DFT results

With optB88-vdW, we obtain for mercurous azide (#14) (at 0.5 GPa) a hole effective mass (harmonic mean over directions) of 0.811 m₀. With r²SCAN, we obtain for InB2NAsP (#6) a hole effective mass (harmonic mean over directions) of 0.288 m₀ and a median photon energy hν for optical transitions of 5.481 eV. Calculations on YScCO (P63mc) with r²SCAN yield a hole effective mass (harmonic mean over directions) of 1.186 m₀ and a median photon energy hν for optical transitions of 4.112 eV. Calculations on ordered Sr0.5Ca0.5O (#166) (+2% biaxial strain in the (0001) plane, other dimensions held) with TASK yield a hole effective mass (harmonic mean over directions) of 1.102 m₀. With SCAN, we obtain for Al6PAs5 (R3) a hole effective mass (harmonic mean over directions) of 0.346 m₀. Calculations on ordered Al2Zr0.5Hf0.5O5 (#38) with GGA-PBEsol yield a hole effective mass (harmonic mean over directions) of 1.084 m₀. Calculations on H4MnSb3NS6 (#146) with GGA-PBEsol (remark: doubtful) yield a hole effective mass (harmonic mean over directions) of 0.723 m₀. Calculations on ordered In0.75Al0.25P0.75As0.25 (#8) with r2SCAN+D3(BJ) yield a hole effective mass (harmonic mean over directions) of 0.215 m₀. Calculations on ordered MgSe0.5S0.5 (#115) (-1% uniaxial strain along [100]) with PBEsol+D3(BJ) (remark: doubtful) yield a hole effective mass (harmonic mean over directions) of 0.605 m₀. Calculations on lithium calcium silver chloride (LiCa2AgCl6) (#146) (at 1 GPa) with GGA-PBEsol (remark: doubtful) yield a hole effective mass (harmonic mean over directions) of 3.417 m₀. Calculations on SiAs2O7 (P63/m) with mTASK yield a hole effective mass (harmonic mean over directions) of 2.924 m₀. Calculations on Sc2GeO5 (#15) (+2% uniaxial strain along [010]) with r²SCAN (remark: doubtful) yield a hole effective mass (harmonic mean over directions) of 2.716 m₀. Calculations on hexagonal SrNiO3 (P63/mmc) with r²SCAN (remark: doubtful) yield a hole effective mass (harmonic mean over directions) of 3.721 m₀. With SCAN, we obtain for CaAg2C2O6 (P-3) (remark: doubtful) a hole effective mass (harmonic mean over directions) of 2.240 m₀. Calculations on sodium thallium indium chloride (NaTlIn2Cl4) (#10) with GGA-PBEsol (remark: doubtful) yield a hole effective mass (harmonic mean over directions) of 0.317 m₀. With LDA, we obtain for TlHBr2 (I4/mcm) a hole effective mass (harmonic mean over directions) of 0.630 m₀. With HSE06+D3, we obtain for SiCl3 (#148) (+1.5% shear strain between [1-100] and [11-20]) (remark: doubtful) a hole effective mass (harmonic mean over directions) of 2.430 m₀. With HSE06+D3(BJ), we obtain for C4H5N3O5 (#2) (at 3 GPa) (remark: doubtful) a hole effective mass (harmonic mean over directions) of 2.634 m₀. With LDA, we obtain for C5H5FBrN (#11) (remark: doubtful) a hole effective mass (harmonic mean over directions) of 2.862 m₀. With HSE06, we obtain for BaSiSe3 (#12) (remark: doubtful) a hole effective mass (harmonic mean over directions) of 1.043 m₀. Calculations on magnesium indium hafnium oxide (MgIn2HfO6) (#148) (-1% uniaxial strain along [1-100]) with optB88-vdW (remark: doubtful) yield a hole effective mass (harmonic mean over directions) of 1.661 m₀. With MS2, we obtain for SrGaSiH (P3m1) (+2.4% biaxial strain in the (10-10) plane) (remark: doubtful) a hole effective mass (harmonic mean over directions) of 0.251 m₀. Calculations on Rb2SeCl6 (#225) with GGA-PBEsol yield a hole effective mass (harmonic mean over directions) of 2.053 m₀, a VRH shear modulus G of 7.75 GPa, a modulus of elasticity (Hill average) of 19.61 GPa, a stiffness matrix element C11 of 21.85 GPa and a stiffness matrix element C12 of 9.89 GPa. With BEEF-vdW, we obtain for cesium bismuth oxide (Cs3BiO4) (#44) (remark: doubtful) a hole effective mass (harmonic mean over directions) of 5.596 m₀.